Computed values

| Compound | Space group | Theory | Result | experimental value |
|---|---|---|---|---|
| tetragonal LaFeIrSi2 | I-4m2 | r²SCAN | calculated density 8.53 g cm⁻³; E_compound − E_competing phases 28 meV atom⁻¹; E_coh per atom 5.81 eV atom⁻¹; N(EF) 0.60 per eV per atom | - |
| trigonal NiAsO4 | P3121 | r2SCAN+U | calculated density 3.99 g cm⁻³; E_compound − E_competing phases 190 meV atom⁻¹ | - |
| rhombohedral NiZrF6 | R-3 | r2SCAN+U | calculated density 3.81 g cm⁻³; E_compound − E_competing phases 19 meV atom⁻¹ | - |
| monoclinic Cs2TlBr3 | C2/m | GGA-PBE | calculated density 4.25 g cm⁻³; E_compound − E_competing phases 8 meV atom⁻¹; E_coh per atom 2.75 eV atom⁻¹ | - |
| monoclinic Tl4WO5 | P21 | r²SCAN | calculated density 7.24 g cm⁻³; E_compound − E_competing phases 33 meV atom⁻¹ | - |
| monoclinic NaLiBa2F6 | P21/c | r²SCAN | calculated density 4.97 g cm⁻³; E_compound − E_competing phases 39 meV atom⁻¹; E_coh per atom 4.90 eV atom⁻¹ | - |
| tetragonal LaAgBiSb | P4/nmm | r²SCAN | calculated density 8.64 g cm⁻³; E_coh per atom 3.64 eV atom⁻¹; N(EF) 0.24 per eV per atom | - |
| monoclinic K2BeS2 | P21/c | r²SCAN | calculated density 1.91 g cm⁻³; E_compound − E_competing phases 16 meV atom⁻¹; E_coh per atom 3.60 eV atom⁻¹ | - |
| rhombohedral GAB (GdAl3(BO3)4) | R32 | r²SCAN | calculated density 4.33 g cm⁻³; E_compound − E_competing phases -19 meV atom⁻¹; E_coh per atom 6.75 eV atom⁻¹ | - |
| hexagonal U3TiSb5 | P63/mcm | r2SCAN+rVV10 | calculated density 10.04 g cm⁻³; E_coh per atom 4.78 eV atom⁻¹; N(EF) 0.66 per eV per atom | - |
| AgPO3 | I-4 | GGA-PBE | calculated density 2.43 g cm⁻³; E_coh per atom 4.58 eV atom⁻¹ | - |
| MgRh3H4 | P4/mmm | r²SCAN | calculated density 7.96 g cm⁻³; E_coh per atom 3.56 eV atom⁻¹; N(EF) 0.37 per eV per atom | - |
| tetragonal K2CaSnO4 | I-4 | r²SCAN | calculated density 3.29 g cm⁻³; E_compound − E_competing phases 81 meV atom⁻¹ | - |
| monoclinic IrSBr5 | Cc | r2SCAN+rVV10 | calculated density 4.88 g cm⁻³; E_compound − E_competing phases 5 meV atom⁻¹; E_coh per atom 2.84 eV atom⁻¹ | - |
| ScRhS3 | R-3 | r²SCAN | calculated density 4.11 g cm⁻³; E_coh per atom 5.03 eV atom⁻¹ | - |
| rhombohedral Lu2SI2 | R-3m | r2SCAN+rVV10 | calculated density 7.61 g cm⁻³; E_compound − E_competing phases -23 meV atom⁻¹; E_coh per atom 4.72 eV atom⁻¹; N(EF) 0.22 per eV per atom | - |
| rhombohedral Ca2MnMoO6 | R-3 | r2SCAN+U | calculated density 4.69 g cm⁻³; E_compound − E_competing phases 68 meV atom⁻¹ | - |
| CrSe | P42/mmc | r²SCAN | calculated density 4.56 g cm⁻³; E_compound − E_competing phases 151 meV atom⁻¹; E_coh per atom 3.58 eV atom⁻¹ | CrSe (P63/mmc): density = 6.1 g/cm³ |
| monoclinic LiMnCrF6 | P2/c | GGA-PBE | calculated density 2.86 g cm⁻³; E_compound − E_competing phases 28 meV atom⁻¹; E_coh per atom 4.44 eV atom⁻¹ | LiMnCrF6 (trigonal, P321): density = 3.64 g/cm³ (pycnometry) |
| Na2MnO2 | Immm | r²SCAN | calculated density 3.42 g cm⁻³; E_coh per atom 3.91 eV atom⁻¹ | - |
| RbScF4 | P4/mmm | r2SCAN+rVV10 | calculated density 3.23 g cm⁻³; E_coh per atom 5.31 eV atom⁻¹ | - |
| KVO3 | Pbcm | r²SCAN | calculated density 2.93 g cm⁻³; E_compound − E_competing phases -19 meV atom⁻¹; E_coh per atom 5.35 eV atom⁻¹ | density = 2.9 g/cm³ (orthorhombic, directly measured) |
| orthorhombic CaPt(CN)2 | Immm | r²SCAN | calculated density 4.66 g cm⁻³; E_compound − E_competing phases 237 meV atom⁻¹; E_coh per atom 5.87 eV atom⁻¹ | - |
| orthorhombic NbMn6Ge6 | Immm | r²SCAN | calculated density 7.85 g cm⁻³; E_coh per atom 3.94 eV atom⁻¹; N(EF) 0.366 per eV per atom | - |